Calculated properties

1L-WS2 channel with an a-Dy0.6Al0.4O1.5 dielectric
functional: dielectric-dependent PBE0
remark: a learned potential made the glass; this method failed its lab check; 4f levels left out
computed dielectric film band gap (Eg): 6.257 eV

amorphous CaMgO2 on GaN
functional: dielectric-dependent PBE0
remark: a learned potential made the glass
computed dielectric film band gap (Eg): 5.275 eV

4H-SiC channel with an a-Al0.6Be0.4O1.3 dielectric
functional: dielectric-dependent PBE0
remark: a learned potential made the glass
computed dielectric film band gap (Eg): 7.649 eV

InGaAs2 channel with an a-MgO0.61N0.26 dielectric
functional: dielectric-dependent PBE0
remark: a learned potential made the glass; this method failed its lab check
computed dielectric film band gap (Eg): 3.254 eV

1L-WSe2 channel with an a-P2O5 dielectric
functional: dielectric-dependent PBE0
remark: a learned potential made the glass; this method failed its lab check
computed dielectric film band gap (Eg): 8.908 eV

4H-SiC channel with an a-Mg0.9Nb0.1O1.15 dielectric
functional: dielectric-dependent PBE0
remark: a learned potential made the glass
computed dielectric film band gap (Eg): 5.754 eV

SiGe channel with an a-Al0.9Si0.1O1.55 dielectric
functional: dielectric-dependent PBE0
remark: a learned potential made the glass; this method failed its lab check
computed dielectric film band gap (Eg): 7.500 eV

4H-SiC channel with an a-Ti0.5Y0.5O1.27N0.32 dielectric
functional: dielectric-dependent PBE0
remark: a learned potential made the glass
computed dielectric film band gap (Eg): 4.246 eV

4H-SiC channel with an a-Lu2O3 dielectric
functional: dielectric-dependent PBE0
remark: a learned potential made the glass
computed dielectric film band gap (Eg): 5.494 eV

GaN channel with an a-Zr0.7La0.3O1.85 dielectric
functional: dielectric-dependent PBE0
remark: a learned potential made the glass
computed dielectric film band gap (Eg): 5.730 eV

SiGe3 channel with an a-Hf0.8Al0.2O1.9 dielectric
functional: dielectric-dependent PBE0
remark: a learned potential made the glass; this method failed its lab check
computed dielectric film band gap (Eg): 6.390 eV

amorphous Si0.6Y0.4O1.8 on monolayer MoSe2
functional: dielectric-dependent PBE0
remark: a learned potential made the glass; this method failed its lab check
computed dielectric film band gap (Eg): 7.609 eV

1L-WSe2 channel with an a-Sc2O3 dielectric
functional: dielectric-dependent PBE0
remark: a learned potential made the glass; this method failed its lab check
computed dielectric film band gap (Eg): 5.777 eV

amorphous HfTiO4 on GaP
functional: dielectric-dependent PBE0
remark: a learned potential made the glass; this method failed its lab check
computed dielectric film band gap (Eg): 5.129 eV

amorphous Ta2Zr2O9 on Ge7Sn
functional: dielectric-dependent PBE0
remark: a learned potential made the glass; this method failed its lab check
computed dielectric film band gap (Eg): 5.552 eV

SiGe3 channel with an a-Dy0.6Hf0.4O1.7 dielectric
functional: dielectric-dependent PBE0
remark: a learned potential made the glass; this method failed its lab check; 4f levels left out
computed dielectric film band gap (Eg): 6.062 eV

4H-SiC channel with an a-Mg0.9La0.1O1.05 dielectric
functional: dielectric-dependent PBE0
remark: a learned potential made the glass
computed dielectric film band gap (Eg): 5.621 eV

GaN channel with an a-Al0.9In0.1O1.5 dielectric
functional: dielectric-dependent PBE0
remark: a learned potential made the glass
computed dielectric film band gap (Eg): 6.052 eV

GaN channel with an a-Ti0.7Hf0.3O2 dielectric
functional: dielectric-dependent PBE0
remark: a learned potential made the glass
computed dielectric film band gap (Eg): 4.916 eV

Si channel with an a-Zr0.7Y0.3O1.85 dielectric
functional: dielectric-dependent PBE0
remark: a learned potential made the glass; this method failed its lab check
computed dielectric film band gap (Eg): 5.778 eV

4H-SiC channel with an a-Al0.6Sc0.4O1.5 dielectric
functional: dielectric-dependent PBE0
remark: a learned potential made the glass
computed dielectric film band gap (Eg): 6.513 eV

1L-MoSe2 channel with an a-Zr0.9Ti0.1O2 dielectric
functional: dielectric-dependent PBE0
remark: a learned potential made the glass; this method failed its lab check
computed dielectric film band gap (Eg): 5.525 eV

GaN channel with an a-Sc0.7B0.3O0.91N0.39 dielectric
functional: dielectric-dependent PBE0
remark: a learned potential made the glass
computed dielectric film band gap (Eg): 4.916 eV

Si3Ge channel with an a-TbO1.29N0.14 dielectric
functional: dielectric-dependent PBE0
remark: a learned potential made the glass; this method failed its lab check; 4f levels left out
computed dielectric film band gap (Eg): 4.132 eV

amorphous Ti0.6Mg0.4O1.6 on GaN
functional: dielectric-dependent PBE0
remark: a learned potential made the glass
computed dielectric film band gap (Eg): 5.182 eV

GaN channel with an a-Al0.7Ti0.3ON0.43 dielectric
functional: dielectric-dependent PBE0
remark: a learned potential made the glass
computed dielectric film band gap (Eg): 4.454 eV

amorphous La0.5Ta0.5O1.71N0.19 on InAs
functional: dielectric-dependent PBE0
remark: a learned potential made the glass; this method failed its lab check
computed dielectric film band gap (Eg): 4.931 eV

GaN channel with an a-Hf0.5Pr0.5O1.27N0.32 dielectric
functional: dielectric-dependent PBE0
remark: a learned potential made the glass; 4f levels left out
computed dielectric film band gap (Eg): 4.278 eV

4H-SiC channel with an a-NbYO4 dielectric
functional: dielectric-dependent PBE0
remark: a learned potential made the glass
computed dielectric film band gap (Eg): 5.455 eV

1L-MoSe2 channel with an a-La0.7Si0.3O1.65 dielectric
functional: dielectric-dependent PBE0
remark: a learned potential made the glass; this method failed its lab check
computed dielectric film band gap (Eg): 6.030 eV

Si3Ge channel with an a-AlO0.6N0.6 dielectric
functional: dielectric-dependent PBE0
remark: a learned potential made the glass; this method failed its lab check
computed dielectric film band gap (Eg): 4.699 eV

GaP channel with an a-La0.9Ti0.1O1.55 dielectric
functional: dielectric-dependent PBE0
remark: a learned potential made the glass; this method failed its lab check
computed dielectric film band gap (Eg): 5.115 eV